r²SCAN gives alpha-polonium(111) (slab thickness = 11.4 Å) (remark: doubtful) an E_vac − E_F of 5.3 eV. r2SCAN+SOC predicts that AuAg8(110) in I4/mmm (slab thickness = 6.1 Å) has an E_vac − E_F of 4.2 eV. GGA-PBEsol predicts that HfZrN(11-20) in P3m1 (slab thickness = 11.3 Å) has an E_vac − E_F of 3.1 eV. WC gives the (100) surface of Ti8Si in I4/mmm (12.9 Å film) an E_vac − E_F of 2.9 eV. AM05 gives Ta2Mo3(0001) in R-3m (slab thickness = 18.5 Å) an E_vac − E_F of 3.4 eV. optPBE-vdW gives a 2D sheet of TaSnSSe3 in Pm (layer count 4) (remark: doubtful) an E_vac − E_F of 5.5 eV. LDA predicts that Cu2Ni3Ge2(0001) in R-3m (slab thickness = 12.3 Å) has an E_vac − E_F of 4.5 eV. GGA-PBEsol predicts that NaSO2(001) in P2/c (slab thickness = 8.6 Å) has an E_vac − E_F of 3.9 eV.